Computed values

| formula | system | method | remark | IR band intensity per simulation cell (electric field along the surface normal) [km/mol] |
|---|---|---|---|---|
| Q³ α-cristobalite SiO<sub>2</sub>(101) surface (4.9 SiOH nm⁻²) | band of the Ru-O stretch of O bonded to C and Ru (mixed with the skeletal bend at Ru bonded to four O; one mode per cell) at the reacting site after the step O-Ru(C5H5)* + HCOOH → O-Ru(O2CH)* + CpH (earlier: RuCp2 binds at O-H and loses Cp as CpH), in-plane cell area of 1.6 nm² | rev-vdW-DF2 | not checked against measurements; the product may have lower forms; less sure, as it couples to atoms that were held | 15 |